DFT (PBEsol) run on amorphous SiO2 with 4.1 OH per nm², band of the Si-O stretch of OH bonded to Si (mixed with the bend of OH bonded to Si; motion of the slab's own bonds; the higher in wavenumber of 2 such; one mode per cell) at the reacting site after the step O-H* + O-SiMe2(NMe2)* → (O)2SiMe2* + HNMe2 (earlier: SiMe2(NMe2)2 binds at O-H and loses NMe2 as HNMe2), 1.5 nm² cell (remark: not checked against measurements; one small patch, and a learned potential made the glass; the product may have lower forms; rough, from few k-points) finished: integrated IR absorption intensity per cell, summed over both in-plane polarisations = 79 km/mol
rev-vdW-DF2 run on hydroxylated (-111) surface of monoclinic HfO2 with 2.3 terminal OH/nm² and 2.3 bridging OH/nm², band of the Hf-O stretch of OH bonded to two Hf (the lower in wavenumber of 2 such; one mode per cell) at the reacting site before the step O-H* + O-HfCl3* → (O)2HfCl2* + HCl (earlier: HfCl4 binds at O-H and loses Cl as HCl), simulation cell of 1.3 nm² (remark: not checked against measurements; less sure, as it couples to atoms that were held) finished: IR intensity per cell with the field normal to the surface = 6.0 km/mol
rev-vdW-DF2 run on otherwise hydrogen-terminated Si(110) surface, band of the Si-H stretch of SiH bonded to three Si (4 modes per cell) beside the reacting site before the step GaCl3(g) → GaCl2* + Cl* (at two bonded surface atoms (bare Si and bare Si)), simulation cell of 1.3 nm² (remark: not checked against measurements) finished: IR intensity per cell with the field normal to the surface = 37 km/mol
r2SCAN+rVV10 run on amorphous InGaZnO4 with 6.9 OH per nm², band of the O-H stretch of OH bonded to Al and In (one mode per cell) at the reacting site after the step O-H* + O-AlCl2* → (O)2AlCl* + HCl (earlier: AlCl3 monomer binds at O-H and loses Cl as HCl), 1.2 nm² cell (remark: not checked against measurements; one small patch, and a learned potential made the glass; other bonds also changed, which the equation doesn't show; the product may have lower forms) finished: IR intensity per cell with the field normal to the surface = 13 km/mol
DFT (PBEsol) run on bare Ir(111) surface, band of the rock of CH3 bonded to N (the 2nd highest in wavenumber of 3 such; one mode per cell) at the reacting site after the step SiMe3* → SiMe2* + Me* (earlier: SiMe3(NMe2) dissociates at its bond to NMe2), simulation cell of 1.0 nm² (remark: not checked against measurements; the product may have lower forms) finished: IR intensity per cell with the field normal to the surface = 0.0 km/mol
r2SCAN+rVV10 run on β-Si3N4(0001) with 6.0 NH2 and 6.0 NH per nm², band of the antisymmetric Si-N stretch of NH2 bonded to two Si (one mode per cell) at the reacting site after the step N-H* + MoF6 → N-MoF5* + HF, 1.5 nm² cell (remark: not checked against measurements; other bonds also changed, which the equation doesn't show; the product may have lower forms; less sure, as it couples to atoms that were held) finished: IR intensity per cell with the field normal to the surface = 3.1 km/mol
r2SCAN+rVV10 run on O/Ru(0001) at θ = 1/4 ML, hcp hollow sites, (2×2), band of the Mo-O stretch of O bonded to Mo (one mode per cell) at the reacting site after the step MoO2Cl2 → MoO2Cl* + Cl*, simulation cell of 1.0 nm² (remark: not checked against measurements; the product may have lower forms) finished: IR intensity per cell with the field normal to the surface = 110 km/mol
r2SCAN+rVV10 run on hydroxylated (0001) surface of α-Al2O3 at a bridging OH coverage of 15.3 nm⁻², band of the O-H stretch of hydrogen-bonded OH bonded to two Al (one mode per cell) at the reacting site after the step O-SiMe3* + Al2Me6 → O-Al2Me5* + SiMe4 (earlier: SiMe3(NMe2) binds at O-H and loses NMe2 as HNMe2), simulation cell of 1.4 nm² (remark: not checked against measurements; the product may have lower forms) finished: IR intensity per cell with the field normal to the surface = 180 km/mol
DFT (PBEsol) run on bare Mo(110) surface, band of the W-F stretch of F bonded to Mo and W (2 modes per cell) at the reacting site before the step WF5* → WF4* + F* (earlier: WF6 dissociates at its bond to F), simulation cell of 1.1 nm² (remark: not checked against measurements) finished: IR intensity per cell with the field normal to the surface = 3.7 km/mol
DFT (PBEsol) run on adsorbate-free Ge(100) with tilted dimers in a p(2×2) arrangement, band of the Mo-Cl stretch of Cl bonded to Mo (one mode per cell) at the reacting site before the step MoO2Cl* → MoO2* + Cl* (earlier: MoO2Cl2 dissociates at its bond to Cl), simulation cell of 1.3 nm² (remark: not checked against measurements) finished: IR intensity per cell with the field normal to the surface = 39 km/mol